Calculations on F_ads on the S surface of free-standing monolayer 2H-MoSSe (Janus) with HSE06 hybrid DFT (remark: such sites, shapes and spins missed their lab check) yield a h_F above the outer atomic plane (q = 0) of 1.64 Å, a F Bader charge, charge state 0 of -0.57 e, a total spin magnetization for charge state -1 of 0.0 Bohr magnetons, a shortest F–S bond length, charge state -1 of 2.46 Å, a h_F above the outer atomic plane (q = -1) of 1.66 Å and a F Bader charge, charge state -1 of -0.75 e.